Simulation summary

elementary step CH3CH2I* → CH3CHI* + H* on I-covered Ru(0001) with 4.9 preadsorbed I atoms per nm², slab cell with a surface area of 1.02 nm² by rev-vdW-DF2 (remark: this method missed its lab check on clean surfaces' barriers; any barrier to entering the layer is left out) -> energy of the transition state relative to the gas-phase reactant 0.29 eV
elementary step Ir(acac)3* → Ir(CH3C(O)CC(CH3)O)(acac)2* + H* on Ir(111) with 3.7 CH3 nm⁻² preadsorbed, 1.61 nm² cell, acac: acetylacetonate by r2SCAN+rVV10//rev-vdW-DF2 (remark: the same calculation in rev-vdW-DF2 missed its lab check on clean surfaces' barriers; any barrier to entering the layer is left out) -> energy of the transition state relative to the gas-phase reactant -1.95 eV
H abstraction from H2O* forming OH* and H* on Mo(110) functionalized with 2.3 acac per nm², 1.75 nm² cell, acac: acetylacetonate by r2SCAN+rVV10//rev-vdW-DF2 (remark: the same calculation in rev-vdW-DF2 missed its lab check on clean surfaces' barriers; the layer has a lower arrangement that the search missed; the barrier may be too high, as the path starts above the reactants' lowest state; any barrier to entering the layer is left out) -> energy of the transition state relative to the gas-phase reactant -0.35 eV
the reaction CH3CH(CH3)OH* → CH3C(CH3)OH* + H* on Rh(111) precovered with 1.9 (EtCp) per nm², 1.57 nm² cell by rev-vdW-DF2 (remark: this method missed its lab check on clean surfaces' barriers; any barrier to entering the layer is left out) -> energy of the transition state relative to the gas-phase reactant 0.11 eV